Simulation summary

Mg<sub>2</sub>Rh<sub>4</sub>AlSi [P4/mmm]
functional: DFT (r2SCAN)
L* value: 77
a* value: 0.00
b* value: 2
chroma (C*<sub>ab</sub>): 2